Computed values

[DFT (LDA)] TiS₂, nanosheet, in the unit cell of HfS₂: calculated direct band gap = 0.480 eV
[GW (G₀W₀@PBE)] SnSiO4 (Cmmm), +1.6% biaxial strain in the (100) plane: calculated direct band gap = 3.323 eV
[rSCAN] InGaNAs (P3m1): near-Fermi-level density of states (DOS, window half-width ≈ 0.2 eV) = 0.088 states/eV per atom
[rSCAN] In₃TeSeS, nanosheet: ionization energy = 6.09 eV
[DFT (r2SCAN)] Mg2Zn3O5 (Cm), -1.5% biaxial strain in the (001) plane, other dimensions held (remark: doubtful): hole effective mass (harmonic mean over directions) = 0.860 m₀
[GFN1-xTB (tight binding)] GaB4P5 (Cm) (remark: without LO-TO splitting): highest Γ-point phonon frequency = 707 cm⁻¹
[DFT (PBE)] La₃NiGe₆ (Cmcm, orthorhombic): atomic volume = 22.8 Å^3/atom
[DFT (PBEsol)] SnZnSSe, sheet, -1% uniaxial strain in its plane, at right angles to a shortest lattice vector: a = 3.935 Å, b = 4.546 Å, nearest-neighbor distance averaged over all atoms = 2.403 Å, geometric thickness (center to center of the outermost atoms) = 2.620 Å, shortest center-to-vertex distance in the S coordination polyhedron = 2.280 Å, longest S–neighbour distance in the first coordination sphere = 2.280 Å
[HSEsol] Fe₂PI (P-6m2, hexagonal): magnetization M = 1.81 μB/atom
[rSCAN] Ba₂ZrTiO₆ (Amm2, orthorhombic) (remark: doubtful: the result may have an error that comes from the set-up or the analysis): effective mass of electrons = 1.32 m₀
[SevenNet-0 (machine-learned potential)] Ca2BiNbO6 (Amm2): atomic volume = 22.1 Å^3/atom
[PET-OMAD-S (machine-learned potential)] Ga₅P₂Bi₃ (Imm2, orthorhombic): atomic volume = 26.3 Å^3/atom